Computed values

compound & system & theory & remark & initial-state In 1s binding-energy shift (relative to its element's mean in the defect-free film) [eV] & initial-state In 1s binding-energy shift (relative to the same atom without the defect) [eV] \\
\hline
amorphous oxide with a metal composition of In:Ga:Zn = 1:4:1 & In atom (bonded to 5 O; 3.70 Å from the defect) at an O vacancy holding one H (charge -1; as H on metal; the missing O was bonded to 1 In and 2 Ga; nearest metals In at 1.7 Å, Ga at 1.9 Å, Ga at 1.9 Å, Ga at 3.2 Å and Ga at 3.6 Å) & r²SCAN & not checked against measurements; a learned potential made the glass; metals trap two of the electrons, and in HSE06 such forms are almost never as stable as charge +1; without the cell's charged background, about 0.2 eV higher per unit of positive charge; with the core hole its sign may differ & 0.05 & -0.17 \\
amorphous In-Ga-Zn oxide (In:Ga:Zn = 2:1:3) & In atom (bonded to 6 O; 3.88 Å from the defect) at an O vacancy holding two H (charge +2; as one H on metal and a hydroxyl; the missing O was bonded to 2 In and 2 Zn; nearest metals In at 2.1 Å, In at 2.2 Å, Zn at 2.6 Å, Zn at 3.1 Å and Zn at 3.2 Å) & r²SCAN & not checked against measurements; a learned potential made the glass; without the cell's charged background, about 0.2 eV higher per unit of positive charge; with the core hole its sign may differ & 0.35 & 0.18 \\
amorphous InGaO_x (In/Ga = 2/1) & In atom (bonded to 5 O; 3.85 Å from the defect) at an O vacancy (charge +2; the missing O was bonded to 2 In and 1 Ga; nearest metals Ga at 2.0 Å, In at 2.2 Å, In at 2.6 Å, In at 3.0 Å and Ga at 3.4 Å) & r²SCAN & not checked against measurements; a learned potential made the glass; without the cell's charged background, about 0.2 eV higher per unit of positive charge; with the core hole its sign may differ & -0.13 & 0.07 \\
amorphous InZnO_x (In/Zn = 1/3) & In atom (bonded to 4 O; 3.84 Å from the defect) at an O vacancy (charge +2; the missing O was bonded to 4 Zn; nearest metals Zn at 1.8 Å, Zn at 1.9 Å, Zn at 2.0 Å, Zn at 2.1 Å and Zn at 3.0 Å) & r²SCAN & not checked against measurements; a learned potential made the glass; without the cell's charged background, about 0.2 eV higher per unit of positive charge; with the core hole its sign may differ & 0.42 & -0.05 \\
amorphous InZnO_x (In/Zn = 5/1) & In atom (bonded to 5 O; to 6 O without the defect; 2.20 Å from the defect) at an O vacancy (charge +2; the missing O was bonded to 3 In and 1 Zn; nearest metals In at 2.2 Å, In at 2.3 Å, Zn at 2.7 Å, In at 2.7 Å and In at 3.4 Å) & r²SCAN & not checked against measurements; a learned potential made the glass; without the cell's charged background, about 0.2 eV higher per unit of positive charge; with the core hole its sign may differ & -0.12 & 0.13 \\
amorphous InZnO_x (In/Zn = 1/2) & In atom (bonded to 5 O; 3.35 Å from the defect) at an O vacancy holding one H (charge -1; as H on metal; the missing O was bonded to 5 Zn; nearest metals Zn at 1.8 Å, Zn at 1.9 Å, Zn at 2.1 Å, Zn at 2.2 Å and Zn at 2.3 Å) & r²SCAN & not checked against measurements; a learned potential made the glass; it may ionize in a larger cell; metals trap two of the electrons, and in HSE06 such forms are almost never as stable as charge +1; without the cell's charged background, about 0.2 eV higher per unit of positive charge; with the core hole its sign may differ & -0.03 & -0.04 \\
amorphous InZnO_x (In/Zn = 2/1) & In atom (bonded to 6 O; 2.48 Å from the defect) at interstitial H (charge +1; as a hydroxyl; nearest metals Zn at 2.4 Å, In at 2.5 Å, In at 2.6 Å, In at 2.7 Å and Zn at 2.8 Å) & r²SCAN & not checked against measurements; a learned potential made the glass; without the cell's charged background, about 0.2 eV higher per unit of positive charge; with the core hole its sign may differ & -0.14 & 0.28 \\
amorphous In-Ga-Zn oxide (In:Ga:Zn = 3:1:1) & In atom (bonded to 6 O; 3.15 Å from the defect) at interstitial H (charge -1; as H on metal; nearest metals In at 1.8 Å, In at 1.9 Å, In at 3.1 Å, In at 3.3 Å and Ga at 3.4 Å) & r²SCAN & not checked against measurements; a learned potential made the glass; usually not the lowest form at this charge; without the cell's charged background, about 0.2 eV higher per unit of positive charge; with the core hole its sign may differ & -0.24 & 0.06 \\
amorphous oxide with a metal composition of In:Ga:Zn = 3:1:2 & In atom (bonded to 6 O; 3.87 Å from the defect) at an O vacancy (charge 0; the missing O was bonded to 1 In and 2 Zn; nearest metals Zn at 1.7 Å, Zn at 1.8 Å, In at 1.8 Å, In at 3.2 Å and Ga at 3.5 Å) & r²SCAN & not checked against measurements; a learned potential made the glass; with the core hole its sign may differ & 0.18 & -0.04 \\
amorphous InZnO_x (In/Zn = 1/1) & In atom (bonded to 5 O; 3.48 Å from the defect) at interstitial H (charge -1; as a hydroxyl; nearest metals Zn at 2.3 Å, In at 2.5 Å, Zn at 2.5 Å, Zn at 2.7 Å and In at 3.0 Å) & r²SCAN & not checked against measurements; a learned potential made the glass; it may ionize in a larger cell; metals trap two of the electrons, and in HSE06 such forms are almost never as stable as charge +1; includes a lasting rearrangement of the glass; without the cell's charged background, about 0.2 eV higher per unit of positive charge; with the core hole its sign may differ & 0.04 & 0.09 \\
amorphous In-Ga oxide (In:Ga = 1:2) & In atom (bonded to 6 O; to 5 O without the defect; 3.99 Å from the defect) at an O vacancy holding one H (charge -1; as H on metal; the missing O was bonded to 3 In and 1 Ga; nearest metals Ga at 1.8 Å, In at 2.2 Å, In at 2.4 Å, In at 2.7 Å and Ga at 2.8 Å) & r²SCAN & not checked against measurements; a learned potential made the glass; metals trap two of the electrons, and in HSE06 such forms are almost never as stable as charge +1; includes a lasting rearrangement of the glass; without the cell's charged background, about 0.2 eV higher per unit of positive charge; with the core hole its sign may differ & 0.22 & 0.09 \\
amorphous oxide with a metal composition of In:Ga:Zn = 4:1:1 & In atom (bonded to 6 O; 3.98 Å from the defect) at an O vacancy (charge +2; the missing O was bonded to 4 In; nearest metals In at 2.2 Å, In at 2.5 Å, In at 2.5 Å, In at 2.6 Å and In at 3.1 Å) & r²SCAN & not checked against measurements; a learned potential made the glass; without the cell's charged background, about 0.2 eV higher per unit of positive charge; with the core hole its sign may differ & -0.18 & 0.20 \\
amorphous oxide with a metal composition of In:Ga:Zn = 2:3:1 & In atom (bonded to 5 O; 3.37 Å from the defect) at interstitial H (charge -1; as H on metal; nearest metals Ga at 1.7 Å, In at 1.9 Å, Ga at 2.8 Å, Ga at 3.0 Å and Ga at 3.0 Å) & r²SCAN & not checked against measurements; a learned potential made the glass; usually not the lowest form at this charge; without the cell's charged background, about 0.2 eV higher per unit of positive charge; with the core hole its sign may differ & 0.13 & 0.01 \\
amorphous In-Ga-Zn oxide (In:Ga:Zn = 5:1:6) & In atom (bonded to 5 O; 2.49 Å from the defect) at an O vacancy holding one H (charge +1; as H on metal; the missing O was bonded to 2 In and 1 Ga; nearest metals Ga at 1.8 Å, In at 2.5 Å, In at 2.5 Å, Zn at 3.2 Å and In at 3.6 Å) & r²SCAN & not checked against measurements; a learned potential made the glass; without the cell's charged background, about 0.2 eV higher per unit of positive charge; with the core hole its sign may differ & 0.36 & 0.33 \\
In$_{2}$O$_{3}$ with an amorphous structure & In atom (bonded to 6 O; 3.55 Å from the defect) at interstitial H (charge -1; as H on metal; nearest metals In at 1.9 Å, In at 2.0 Å, In at 2.9 Å, In at 3.3 Å and In at 3.4 Å) & r²SCAN & not checked against measurements; a learned potential made the glass; the structure isn't a minimum in HSE06; usually not the lowest form at this charge; without the cell's charged background, about 0.2 eV higher per unit of positive charge; with the core hole its sign may differ & -0.53 & -0.04 \\
amorphous oxide with a metal composition of In:Ga:Zn = 10:1:1 & In atom (bonded to 6 O; 3.62 Å from the defect) at interstitial H (charge +1; as a hydroxyl; nearest metals In at 2.7 Å, In at 2.7 Å, In at 2.7 Å, In at 3.2 Å and In at 3.2 Å) & r²SCAN & not checked against measurements; a learned potential made the glass; the structure isn't a minimum in HSE06; without the cell's charged background, about 0.2 eV higher per unit of positive charge; with the core hole its sign may differ & -0.12 & -0.03 \\
reduced-density amorphous InGaZnO$_{4}$ (ρ = 5.24 g cm⁻³) & In atom (with a share of the trapped electrons; neighbours O at 2.10, 2.25, 2.26 and 2.30 Å; nearest metal In at 2.74 Å; 1.98 Å from the defect) at an O vacancy with one H 3.9 Å away (charge -1; as H on metal; the missing O was bonded to 2 In and 1 Ga; the metals nearest to the vacant site are In at 1.6 Å, In at 2.0 Å, In at 2.9 Å, In at 3.5 Å and Ga at 3.5 Å) & r²SCAN & not checked against measurements; a learned potential made the glass; metals trap two of the electrons, and in HSE06 such forms are almost never as stable as charge +1; without the cell's charged background, about 0.2 eV higher per unit of positive charge; with the core hole its sign may differ & 0.43 & 0.06 \\